DFT results

Hg3STeSe [Cc] was studied in PET-MAD-S 1.6 (machine-learned potential), where its Voigt–Reuss–Hill shear modulus equals 13.23 GPa, its E$_{VRH}$ equals 36.21 GPa, its highest Γ-point phonon frequency of the simulation cell equals 245.6 cm^-1, its ΔE$_{mix}$ vs. Cc Hg$_{3}$SSe$_{2}$ and Cc Hg$_{3}$STe$_{2}$ equals 3.308 meV atom⁻¹, its Hill-averaged Poisson ratio equals 0.369 and its aggregate compressional wave velocity V$_{P}$ equals 2.876 km s⁻¹.